| formula | symmetry | system | theory | remark | result |
|---|---|---|---|---|---|
| monoclinic In₂PSb | Pm, #6 | neutral missing P atom (V_{P}) (site 2 of 3), 24-site supercell | DFT (LDA) | - | calculated highest occupied to lowest unoccupied eigenvalue gap 0.000 eV |
| Ti₅Sb₃ | - | (101)-oriented film, thickness of about 7 Å, with substitution of the outermost Ti by Zr | DFT (r2SCAN) | - | calculated energy gap 0.00 eV |
| monoclinic Ga₃P₂As(100) surface | C2/m, #12 | 11.8-Å-thick slab | r2SCAN+rVV10 | doubtful: it includes the strain energy of another functional's geometry | surface energy 0.95 J/m^2 |
| tetragonal CaIr₂Sn₂ | P4/nmm, #129 | - | DFT (LDA) | doubtful: it includes the strain energy of another functional's geometry | ΔHf -0.47 eV per atom |
| triclinic YCuW₂O₈ | P-1, #2 | - | GW (G0W0 from r2SCAN) | - | calculated energy gap 2.26 eV |
| tetragonal MgRh₂Ni | I-4m2, #119 | - | hybrid DFT (HSE06) | - | calculated energy gap 0.00 eV |
| orthorhombic Cu₂SiSe₂S | Cmc2₁, #36 | - | DFT (r2SCAN) | - | calculated energy gap 1.12 eV |
| monoclinic AgCuSnTe₃(010) surface | P2₁/m, #11 | 4.3-Å-thick slab | HISS | - | calculated Eg (direct) 0.720 eV |
| orthorhombic HfTa₅Mn₆(010) surface | Cmmm, #65 | 19.4-Å-thick slab | DFT-PBEsol | - | surface energy 3.19 J/m^2 |
| monoclinic Sc₂IrNi₂Pt | C2/m, #12 | - | hybrid DFT (HSE06) | - | polycrystalline transverse sound velocity 2.562 km s⁻¹; elastic-constant Debye temperature TD 345.9 K |
| tetragonal NaAg₂Cl₃(110) surface | I4/mmm, #139 | 11.0-Å-thick slab | DFT-PBEsol | - | electron affinity 3.75 eV |
| monoclinic Ti₃Te₄(110) surface | C2/m, #12 | 10.7-Å-thick slab | r2SCAN+SOC | doubtful: it includes the strain energy of another functional's geometry | surface energy 0.65 J/m^2 |
| tetragonal LaPtAuAl₂(100) surface | P4/nmm, #129 | 6.6-Å-thick slab | DFT (r2SCAN) | - | surface energy 1.28 J/m^2 |
| KMgTlSiTe4 | I222 | Ag substituting for Mg, 1 in 4 | mBEEF | - | net magnetic moment of the simulation cell (spin only) 0.999 Bohr magnetons; maximum atom-resolved spin moment 0.108 Bohr magnetons |
| trigonal Cs₂MgFeH₆ | P-3m1, #164 | - | hybrid DFT (HSE06) | - | bulk modulus K 22 GPa |
| tetragonal Y₄HfC₅ | I4/m, #87 | - | hybrid DFT (HSE06) | - | calculated energy gap 0.00 eV |
| Zr5Ti3Co2Ag6 | I4mm | - | r2SCAN+rVV10 | - | electronic density of states near the Fermi level (within about 0.4 eV) 0.898 states/eV per atom; spin polarization near the Fermi level 19.43 %; maximum atom-resolved spin moment 1.431 Bohr magnetons |
| tetragonal Ag₂CuSbS₄ | I-42m, #121 | As incorporated on the S sublattice (As_{S}), on 1 of 16 sublattice sites | DFT (r2SCAN) | - | lattice constant a 5.448 Å; length of lattice vector c 12.11 Å; average distance from the dopant site to its 4 nearest neighbors 2.498 Å; volume change per atom 0.358 % |
| hexagonal VNiGe | P6₃mc, #186 | Cr incorporated on the vanadium sublattice (Cr_{V}), on 1 of 12 sublattice sites | DFT-PBEsol | doubtful: the cells may be in different spin or electronic states, so their differences needn't come from the stated change | lattice constant a 4.045 Å; length of lattice vector c 5.249 Å; average distance from the dopant site to its 14 nearest neighbors 2.667 Å; volume change per atom -0.205 % |
| tetragonal cadmium diarsenide | I4₁22, #98 | W incorporated on the Cd sublattice (W_{Cd}), on 1 of 8 sublattice sites | BLYP | doubtful: the moment doesn't fit the electron count, so bands are partly filled on this k-mesh | net magnetic moment of the simulation cell (spin only) 1.48 Bohr magnetons; maximum atom-resolved spin moment 1.039 Bohr magnetons |
| hexagonal Rb₂NaAs | P6₃/mmc, #194 | - | MACE-MPA-0 (machine-learned potential) | - | C44 8.29 GPa; Poisson's ratio (Voigt–Reuss–Hill average) 0.239; polycrystalline longitudinal sound velocity 2.656 km s⁻¹; polycrystalline transverse sound velocity 1.556 km s⁻¹; elastic-constant Debye temperature TD 153.7 K |
| rhombohedral Co₃Al₄(11-20) surface | R3m, #160 | 5.4-Å-thick slab | HISS | doubtful: it includes the strain energy of another functional's geometry | surface energy 1.46 J/m^2 |
| orthorhombic NbIr | Pmma, #51 | - | HISS | - | electronic density of states near the Fermi level (within about 0.4 eV) 0.676 states/eV per atom |
| hexagonal InAu₂Sb | P-6m2, #187 | - | DFT-PBEsol | - | bulk modulus K 96 GPa |
| monoclinic Li₂MgZrSeS₃ | Pm, #6 | - | DFT-PBEsol | - | directional harmonic mean hole mass ⟨1/mh*⟩⁻¹ 0.676 m_0; Hill shear modulus 34.81 GPa; modulus of elasticity (Hill average) 86.06 GPa; highest Γ-point phonon frequency of the simulation cell 353.1 cm^-1; Li₂MgZrSe₄–Li₂MgZrS₄ mixing energy (P2/m endmembers as reference) 10.14 meV atom⁻¹; Poisson's ratio (Voigt–Reuss–Hill average) 0.236 |
| cubic Ge₇C | P-43m, #215 | neutral missing Ge atom (V_{Ge}) (next to 1 C), 32-site supercell | rSCAN | - | electronic density of states near the Fermi level (within about 0.4 eV) 0.229 states/eV per atom |
| Ca2Ir2GeSi | P4mm | neutral H interstitial, 24-atom cell | HSE12s | - | electronic density of states near the Fermi level (within about 0.4 eV) 0.352 states/eV per atom |
| Sc6Te2Se | C2/m | - | PET-MAD-S 1.6 (machine-learned potential) | - | ΔHf -1.02 eV per atom |
| hexagonal V₄C₃Si | P6₃/mmc, #194 | - | mBEEF | - | electronic density of states near the Fermi level (within about 0.4 eV) 0.616 states/eV per atom |
| Nb2GeO6 | Cc | Bi substituting for Nb (site 1 of 2), 25% Bi | hybrid DFT (HSE06) | - | calculated maximum gap around the Fermi energy 1.367 eV; calculated highest occupied to lowest unoccupied eigenvalue gap 1.367 eV |
| rhombohedral SnGe₁₄Si | R3m, #160 | neutral H at an interstitial site (Hᵢ), 48-site supercell | r2SCAN+rVV10 | - | calculated highest occupied to lowest unoccupied eigenvalue gap 0.000 eV |
| monoclinic ZrSe₂I₂ | C2/m, #12 | ultrathin sheet, N = 4 layers | HSE06+D3 | - | cleavage energy Ecl 0.16 J/m^2 |